Sc2SbFeO6 (space group Cm)
functional: B3LYP
largest spin moment on one atom: 4.027 μB

Cd3MgZn2O6 (space group P31m), uniaxial strain ε = +1% along [11-20]
functional: LDA
computed smallest direct gap: 0.267 eV